Calculated properties

GGA-PBE predicts that a sheet of In2TaNbP4Br4 has a cell length a of 7.465 angstrom, a b lattice parameter of 13.78 angstrom, an average nearest-neighbor distance of 2.545 angstrom and a thickness d from the bottommost to the topmost atom of 3.177 angstrom.